Simulation summary

When RbPbCl3 (P4/mbm) is calculated with r²SCAN+rVV10, the E_f is -1.77 eV atom⁻¹.
When LuGaO2 (P63/mmc) is calculated with r2SCAN, the mean atomic volume is 14.8 A^3/atom.
When Se2S10 (Pnnm) is calculated with r²SCAN+rVV10, the magnetic moment per atom is 0.00 μ_B/atom.
When MnCo2B3 (Cmcm) is calculated with r2SCAN, the maximum local magnetic moment is 2.25 μB, the magnetization is 0.65 T, the magnitude of the spin polarization at the Fermi level is 7 % and the ferromagnetic stabilization energy relative to the lowest competing magnetic order is 39 meV per magnetic atom.
When RbHg2F6 (P4/mmm) is calculated with r2SCAN, the modulus of rigidity is 21 GPa and the modulus of elasticity is 56 GPa.
We ran r²SCAN+D4 on As2O3 (Pnma) and found that its density is 4.66 g/cm^3 and its ΔE vs. competing phases is 234 meV per atom. In experiments on As2O3 (arsenolite (cubic), Fd-3m), the density is 3.865 g/cm³ (298 K).
We ran HSE06 on Sm4Fe3GeO12 (R-3) and found that its mean atomic volume is 11.5 A^3/atom.
When NaAlS2 (R-3m) is calculated with HSEsol, the theoretical energy band gap is 3.52 eV.